First-principles data

Within HSE06+D3(BJ), orthorhombic Sc4Se3SCl4 (Fmm2, No. 42) (+2% biaxial strain in the (001) plane) (remark: without LO-TO splitting) is found to have a highest zone-center phonon of 331 cm⁻¹. Within GGA-PBEsol, cubic Ba2ZnIn (Fm-3m, No. 225) (remark: without LO-TO splitting) is found to have a highest zone-center phonon of 98 cm⁻¹. rhombohedral InAl2B2As5 (R3m, No. 160) (+3.38% shear strain between [11-20] and [0001]) was studied in GGA-PBEsol (remark: without LO-TO splitting), where its highest zone-center phonon equals 611 cm⁻¹. LiHfIrSi (F-43m) was studied in GGA-PBEsol (remark: without LO-TO splitting), where its highest zone-center phonon equals 433 cm⁻¹. Within HSE, rhombohedral Mg2SbN (R-3m, No. 166) (remark: without LO-TO splitting) is found to have a highest zone-center phonon of 494 cm⁻¹. Within r²SCAN, NaAuCdSiS2Se2 (P1) (remark: without LO-TO splitting) is found to have a highest zone-center phonon of 538 cm⁻¹. Within r²SCAN, trigonal Nb3Co2Cu (P-3m1, No. 164) (+2% uniaxial strain along [11-20]) (remark: without LO-TO splitting) is found to have a highest zone-center phonon of 259 cm⁻¹. Within r²SCAN, orthorhombic Li3TaSe2Te2 (Cmm2, No. 35) (-0.75% uniaxial strain along [010]) (remark: without LO-TO splitting) is found to have a highest zone-center phonon of 383 cm⁻¹.